DFT results

Formula, Symmetry, System, Theory, Surface energy [J/m2]
(100)-oriented PtPdSi₂ surface, "Pmn2₁, orthorhombic", film 5.4 angstroms in thickness, MACE-MPA-0 (machine-learned potential), 1.39
beta-TaNO, P21/c, "(001) surface, 10.1 Å film", DFT (LDA), 2.15